DFT results

Si(100)-(2×1):H with one H on each dimer atom, etch step H2O2(g) → H2O (near the surface, with no covalent bond to it) + O (on the site's own Si and its neighbour Si), with the surface's Si-Si (the named bond) parted (the first reaction of H2O2 near the Si-Si dimer bond of (*Ge)(*Si)(*SiH)SiH; Ge in place of one of the site's Si neighbours), surface area of 1.18 nm² per cell; HSE06-D3(BJ)//r2SCAN+rVV10 with a ωB97M-V cluster correction (remark: not checked against measurements); adsorption energy before reaction (negative if bound) -0.22 eV; reaction energy (from the separated reactants to the product) -5.52 eV
(2×1) phase of H-covered Si(001), reaction Si3H8(g) + H* → Si2H5* + SiH4(g) (exchange with a surface group; the molecule's Si atom gives one of its own H atoms to the leaving group, and takes the surface's) at a surface Ge atom next to Ge, A = 2.36 nm² per surface cell; RPBE//r2SCAN+rVV10 (remark: not checked against measurements); adsorption energy before reaction (negative if bound) 0.45 eV; reaction energy (from the separated reactants to the separated products) -0.05 eV; reaction energy (from the separated reactants to the adsorbed products, before desorption) 0.13 eV; desorption energy of the gaseous product -0.18 eV